{"formula": "near-interface O vacancy with both H and F added, for a-SiO2 on a-InGaZnO4", "case": "at a depth of 1.2 Å in amorphous InGaZnO4 from interface 2", "xc": "r²SCAN", "remark": "one site in one model; this method missed its lab check", "O-H bond length, charge state +2 [Å]": 0.971, "O-H stretch harmonic vibrational frequency in the +2 charge state [cm^-1]": 3649, "anharmonic O-H stretch LVM frequency, charge state +2 [cm^-1]": 3463, "harmonic ν̃(O–D) for defect charge +2 [cm^-1]": 2656, "anharmonic O-D stretch wavenumber at charge state +2 [cm^-1]": 2557}